Simulation summary

crystal	system	method	remark	Zr 3d5/2 BE shift from the substrate signal [eV]
monoclinic ZrO2(-111) hydroxylated to 4.5 bridged OH groups/nm²	surface Zr atom (bonded to 6 O, and to N of the adsorbate; 1.5 Å below the adsorbate-free surface's top heavy atom; one of 2 alike) beside intact adsorbed Sn(NMe2)4, coverage 0.75 × 10¹⁴ cm⁻²	PBEsol ΔSCF on r2SCAN+rVV10 geometries	its lab check passed, but had no case like this; a bond of the surface opens; less sure, as electrons probably drifted into a level that the hole pulls down; less sure for a transition metal in a compound	-0.09